- alpha-aluminum(III) oxide in R-3c, magnesium-magnesium pair (Mg_Al–Mg_Al), charge 0, spin 1, about Ci symmetry, nucleus: O with 4 Al at 1.85 to 2.00 Å, 2.62 Å from the atom with the most spin, mean of 2 alike: PBEsol on HSE06 geometries isotropic ¹⁷O HFCC -0.09 MHz, ¹⁷O anisotropic HFCC A_aniso (A∥ = A_iso + 2A_aniso) -2.68 MHz, ¹⁷O quadrupolar coupling constant CQ 1.95 MHz, Voronoi spin population of the atom 0.032 electrons
- MgO (magnesium monoxide), fluorine-vacancy pair (F_O–Vac_Mg), charge +2, spin 3/2, about C2v symmetry, nucleus: O with 5 Mg at 2.14 to 2.25 Å, with the most spin, mean of 2 alike: DD-PBE0 on HSE06 geometries (remark: HSE06, which gave the structure, may spread the hole too far) isotropic ¹⁷O HFCC -16.8 MHz, ¹⁷O anisotropic HFCC A_aniso (A∥ = A_iso + 2A_aniso) -40.9 MHz, ¹⁷O quadrupolar coupling constant CQ -15.6 MHz, Voronoi spin population of the atom 0.835 electrons
- monoclinic hafnium(IV) oxide, carbon-scandium pair (C_O–Sc_Hf), charge 0, spin 1/2, on the O site with 3 Hf at a mean 2.08 Å, about C1 symmetry, nucleus: O with 4 Hf at 2.11 to 2.27 Å, 2.55 Å from the atom with the most spin: PBEsol on HSE06 geometries isotropic ¹⁷O HFCC -10.2 MHz, ¹⁷O anisotropic HFCC A_aniso (A∥ = A_iso + 2A_aniso) -4.29 MHz, Voronoi spin population of the atom 0.032 electrons
- monoclinic zirconium(IV) oxide, gallium-nitrogen pair (Ga_Zr–N_O), charge +1, spin 1/2, on the O site with 3 Zr at a mean 2.09 Å, about C1 symmetry, nucleus: O with 1 N at 1.38 Å and 3 Zr at 2.18 to 2.38 Å, 1.38 Å from the atom with the most spin: DD-PBE0 on HSE06 geometries (remark: this charge is never the stable one) isotropic ¹⁷O HFCC -13.2 MHz, ¹⁷O anisotropic HFCC A_aniso (A∥ = A_iso + 2A_aniso) -27.4 MHz, ¹⁷O quadrupolar coupling constant CQ -10.8 MHz, Voronoi spin population of the atom 0.148 electrons
- cubic yttrium sesquioxide, substitutional iron impurity at the yttrium site, charge -2, spin 3/2, on the Y site with 6 O at a mean 2.28 Å, about C1 symmetry, nucleus: O with 3 Y at 2.17 to 2.23 Å, 2.84 Å from the atom with the most spin: DD-PBE0 on HSE06 geometries isotropic ¹⁷O HFCC -2.09 MHz, ¹⁷O anisotropic HFCC A_aniso (A∥ = A_iso + 2A_aniso) -1.25 MHz, ¹⁷O quadrupolar coupling constant CQ -0.83 MHz, Voronoi spin population of the atom 0.013 electrons
- beta-Ga2O3 in C2/m, In on Ga's site next to interstitial O, charge -1, spin 1/2, on the Ga site with 6 O at a mean 2.00 Å, about C1 symmetry, nucleus: O with 3 Ga at 1.86 to 1.92 Å, 2.15 Å from the atom with the most spin: r²SCAN on HSE06 geometries (remark: this charge is never the stable one; in a test radical the isotropic part was over 25% off the all-electron value) isotropic ¹⁷O HFCC -62.6 MHz, ¹⁷O anisotropic HFCC A_aniso (A∥ = A_iso + 2A_aniso) -31.8 MHz
- zircon-type hafnium(IV) silicate, aluminum-vacancy pair (Al_Si–Vac_O), charge 0, spin 1/2, about Cs symmetry, nucleus: O with 1 Al at 1.72 Å and 2 Hf at 2.11 to 2.13 Å, 1.72 Å from the atom with the most spin: hybrid DFT (HSE06) isotropic ¹⁷O HFCC -35.2 MHz, ¹⁷O anisotropic HFCC A_aniso (A∥ = A_iso + 2A_aniso) -8.23 MHz, Voronoi spin population of the atom 0.055 electrons, s contribution to the site's PAW-sphere spin magnetisation 0.004 electrons, integrated p spin density inside the atomic PAW sphere 0.036 electrons
- hexagonal La2O3 in P-3m1, Zr on La's site next to interstitial H, charge +1, spin 1/2, about C1 symmetry, nucleus: O with 1 H at 1.02 Å and 5 La at 2.47 to 2.94 Å, 1.02 Å from the atom with the most spin: r²SCAN on HSE06 geometries (remark: this charge is never the stable one; in a test radical the isotropic part was over 25% off the all-electron value) isotropic ¹⁷O HFCC -115 MHz, ¹⁷O anisotropic HFCC A_aniso (A∥ = A_iso + 2A_aniso) -16.6 MHz
- alpha-quartz germanium(IV) oxide in P3121, fluorine-yttrium pair (F_O–Y_Ge), charge -1, spin 1/2, about C1 symmetry, nucleus: O with 2 Ge at 1.74 to 1.79 Å, 1.79 Å from the atom with the most spin: hybrid DFT (HSE06) (remark: this charge is never the stable one) isotropic ¹⁷O HFCC -91.4 MHz, ¹⁷O anisotropic HFCC A_aniso (A∥ = A_iso + 2A_aniso) -24.3 MHz, ¹⁷O quadrupolar coupling constant CQ -6.79 MHz, asymmetry parameter η 0.76, Voronoi spin population of the atom 0.146 electrons, s contribution to the site's PAW-sphere spin magnetisation 0.011 electrons
- rutile titanium(IV) oxide in P42/mnm, substitutional ruthenium impurity at the titanium site, charge -1, spin 1/2, about D2h symmetry, nucleus: O with 2 Ti at 1.86 to 1.94 Å and 1 Ru at 2.05 Å, 2.05 Å from the atom with the most spin, mean of 4 alike: r²SCAN on HSE06 geometries (remark: in a test radical the isotropic part was over 25% off the all-electron value) isotropic ¹⁷O HFCC -2.80 MHz, ¹⁷O anisotropic HFCC A_aniso (A∥ = A_iso + 2A_aniso) -3.04 MHz
- InGaZnO4 in P2/m, interstitial N, Ga and Zn ordered in rows, charge 0, spin 1/2, about Cs symmetry, nucleus: O with 2 Ga at 1.94 to 2.00 Å and 2 Zn at 1.96 Å, 2.59 Å from the atom with the most spin: PBEsol on HSE06 geometries isotropic ¹⁷O HFCC 3.23 MHz, ¹⁷O anisotropic HFCC A_aniso (A∥ = A_iso + 2A_aniso) -1.29 MHz, ¹⁷O quadrupolar coupling constant CQ 1.60 MHz, Voronoi spin population of the atom 0.004 electrons
- c-diindium trioxide, substitutional bromine impurity at the oxygen site, charge +2, spin 1/2, about C1 symmetry, nucleus: O with 4 In at 2.12 to 2.25 Å, 2.69 Å from the atom with the most spin: hybrid DFT (HSE06) isotropic ¹⁷O HFCC -7.41 MHz, ¹⁷O anisotropic HFCC A_aniso (A∥ = A_iso + 2A_aniso) -10.4 MHz, ¹⁷O quadrupolar coupling constant CQ -2.16 MHz, asymmetry parameter η 0.51, Voronoi spin population of the atom 0.057 electrons, s contribution to the site's PAW-sphere spin magnetisation 0.001 electrons
- HfZrO4 in Pc, Ta on Hf's site next to Y on Hf's site, polar orthorhombic phase, Hf and Zr in alternate (001) planes, charge +1, spin 1/2, about C1 symmetry, nucleus: O with 1 Hf at 2.03 Å, 1 Zr at 2.14 Å, 1 O at 2.33 Å and 1 Y at 2.42 Å, 2.33 Å from the atom with the most spin: r²SCAN on HSE06 geometries (remark: a lower, rearranged state exists; in a test radical the isotropic part was over 25% off the all-electron value) isotropic ¹⁷O HFCC -58.0 MHz, ¹⁷O anisotropic HFCC A_aniso (A∥ = A_iso + 2A_aniso) -58.5 MHz
- GaAs (gallium monoarsenide), beryllium-oxygen pair (Be_Ga–O_As), charge -1, spin 1/2, about Cs symmetry, nucleus: O with 1 Be at 1.62 Å and 2 Ga at 2.02 Å, part of the defect, 3.08 Å from the atom with the most spin: hybrid DFT (HSE06) (remark: this charge is never the stable one) isotropic ¹⁷O HFCC -105 MHz, ¹⁷O anisotropic HFCC A_aniso (A∥ = A_iso + 2A_aniso) -7.52 MHz, ¹⁷O quadrupolar coupling constant CQ 6.09 MHz, asymmetry parameter η 0.46, Voronoi spin population of the atom 0.082 electrons, s contribution to the site's PAW-sphere spin magnetisation 0.012 electrons
- α-quartz silicon(IV) oxide, sulfur-vacancy pair (S_O–Vac_O), charge +1, spin 1/2, about C1 symmetry, nucleus: O with 2 Si at 1.61 Å, 4.64 Å from the atom with the most spin: r²SCAN on HSE06 geometries (remark: this charge is never the stable one; in a test radical the isotropic part was over 25% off the all-electron value) isotropic ¹⁷O HFCC -14.8 MHz, ¹⁷O anisotropic HFCC A_aniso (A∥ = A_iso + 2A_aniso) -1.42 MHz